{"compound": "amorphous In-Ga-Zn-O (In:Ga:Zn = 4:1:1)", "system": "In atom (bonded to 5 O; to 6 O without the defect; 2.43 Å from the defect) at an O vacancy holding one H (charge +1; as H on metal; the missing O was bonded to 2 In and 2 Ga; nearest metals Ga at 1.8 Å, Ga at 2.0 Å, In at 2.3 Å, In at 2.4 Å and Ga at 3.4 Å)", "method": "HSE06 on r2SCAN geometries", "remark": "such values missed their lab check, which had only other elements; a learned potential made the glass", "¹¹⁵In quadrupole coupling C_Q (eQV_zz/h) [MHz]": 242}
{"compound": "CuAl", "space_group": "C2/m, no. 12", "system": "Cu_Al defect, multiplicity 2, point group 2/m at the site, lattice parameter β of 125 degrees", "method": "r2SCAN + dilute-defect thermodynamics", "remark": "not checked against measurements", "apparent activation energy of defect formation at 300 °C in the perfectly stoichiometric compound [eV]": 0.42, "apparent defect formation energy at 300 °C, 0.2 at.% excess Al [eV]": 0.94, "apparent defect formation energy at 300 °C, 0.2 at.% excess Cu [eV]": -0.02}
{"compound": "wet-etch step in which HF₂⁻(aq) breaks the Si-Si bond of Si(GeH₃)₂(OH)-SiH₃ (cluster model of SiGe)", "system": "3 additional explicit H₂O, etchant at 1 mol L⁻¹, associative reaction path", "method": "ωB97M-V/SMD//B3LYP-D4", "remark": "this method missed its lab check; the vibrations don't confirm a saddle", "free energy of the third activated complex (H transfer) relative to the sum of the individual reactant free energies at 25 °C [kJ mol⁻¹]": 67.7}
{"compound": "gas-phase reaction Al(CH3)3 + B(OH)(OSiH3)2 → Al(OB(OSiH3)2)(CH3)2 + CH4", "system": "second reactant: a molecular model of boron's hydroxyl; surface modeled: silica", "method": "ωB97X-D3(BJ)", "r(Al–C) of the reacting bond in the first reactant [Å]": 1.96, "Mayer bond order (MBO) of the reactive Al–C bond in the first reactant": 1.05, "first reactant's Hirshfeld charge on aluminum [e]": 0.59, "length of the reacting H–O bond in the second reactant [Å]": 0.96, "MBO(H–O) for the reacting bond in the second reactant": 0.91}
{"compound": "Si dangling bond with back-bonds to two Si and one Ge near the interface between the HfO₂/SiO₂ bilayer and Si₀.₇₅Ge₀.₂₅(001) pseudomorphic to Si", "system": "0.4 Å into the Si0.75Ge0.25 from interface 1, the upper (001) face of Si0.75Ge0.25 against SiO2, total charge 0, reaction: Si-H → bare Si + H in a nearby bond", "method": "r2SCAN + harmonic transition-state theory", "remark": "one path at one site in one model; the products have a lower arrangement; only H's modes are counted; no tunnelling; the same calculation in HSE06 missed its lab check", "factor by which the reverse reaction is faster with hydrogen than with deuterium at 125 °C": 2.0, "factor by which the reverse reaction is faster with hydrogen than with deuterium at 400 °C": 1.6}
{"compound": "gaseous TaI3", "system": "name: tantalum triiodide", "method": "ωB97M-V//ωB97X-D3(BJ)", "remark": "not checked against measurements; probably a little low, as the bonds to iodine come out too short", "negative-ion vertical detachment energy [eV]": 2.12}
{"compound": "NaTl", "space_group": "Fd-3m", "system": "r2SCAN structure", "method": "r²SCAN", "remark": "the lattice has imaginary phonons at 295 K in one or more functionals", "ρ₀λ product (constant mean free path approximation) [×10⁻¹⁶ Ω m²]": 29.0}
{"compound": "solid Ga2(C8H14BO)2(Me)4 (C8H14BO has SMILES [O-]B1C2CCCC1CCC2)", "system": "molecular crystal, space group Ibam, 2 formula units per primitive cell", "method": "rev-vdW-DF2", "calculated density [g/cm^3]": 1.353, "min(a, b, c) [Å]": 9.995, "median(a, b, c) [Å]": 12.507, "largest unit cell dimension [Å]": 18.594}